- H₄K₄NiPt in P4/mmm, No. 123: DFT (PBEsol) formation energy -0.1 eV/atom
- FePt2Co in P4/mmm: DFT (PBEsol) DOS within ~0.4 eV of EF 0.867 states/eV per atom, DOS spin polarization near EF -39.01 %, largest atomic spin magnetic moment 3.019 μB
- Cd₃Na in Fm3̄m, No. 225: DFT (PBE) incompressibility 31 GPa
- rock-salt CTa in Fm3̄m, No. 225, (110) facet, 12.6 Å film: r²SCAN+rVV10 work function φ 4.1 eV [lab value: CTa (Fm-3m): work function 3.8 eV]
- Zr in Fm3̄m, No. 225: WC DOS within ~0.2 eV of EF 1.531 states/eV per atom, average Fermi velocity 4.763 10⁵ m/s
- LiO₂Ti in P4/mmm, No. 123: MACE-MPA-0 (machine-learned potential) atomic volume 9 Å3/atom
- O₈TaTiV₂ in P2/m, No. 10: PW91 (remark: doubtful: it includes the strain energy of another functional's geometry) formation energy -2.6 eV/atom
- C in Fd-3m, (110) surface, 18.9 Å film, hydrogen-capped: DFT-LDA CBM depth below vacuum 1.1 eV
- Co₂PtSi₆ in P3̄m1, No. 164, (101̄0) facet, 13.2 Å film: r2SCAN meta-GGA work function φ 5.0 eV
- NiTi in P2₁/m, No. 11, (010) facet, 11.9 Å film: DFT (PBE) work function φ 4.3 eV
- HfC in Immm: DFT (PBEsol) atomic volume 12 Å3/atom
- Ga4AsSb3 in Cm, (010) surface, 10.6 Å film: r2SCAN meta-GGA average nearest-neighbor distance ⟨dNN⟩ 2.543 Å, z_max − z_min of the slab's atomic positions 9.204 Å, minimum nearest-neighbour distance 2.423 Å
- cubic O₃SrTi, indium incorporated on the titanium sublattice, 25% In: DFT (PBEsol) a 3.959 Å, ⟨d⟩ from the doped site to its 6 NNs 2.084 Å, change in average atomic volume 5.640 %
- ordered CdSe₀.₅Te₀.₅ in P3m1, No. 156, (112̄0) facet, 11.3 Å film: HSEsol CBM depth below vacuum 4.1 eV
- MoSeTe in P6̄m2, No. 187, bismuth incorporated on the tellurium sublattice, 1 in 8: rVV10 energy of substitution 1.2 eV
- PtSi, (010)-oriented film, about 7 Å thick, with Ti for the outermost Pt: DFT (PBE) average nearest-neighbor distance ⟨dNN⟩ 2.460 Å, thickness d from the bottommost to the topmost atom 5.342 Å, nearest-neighbour separation between a substitutional atom and the host film 2.527 Å